Computed values

We ran hybrid DFT (HSE06) on Co2RhIr9 [No. 123] and found that its calculated bandgap is 0.00 eV.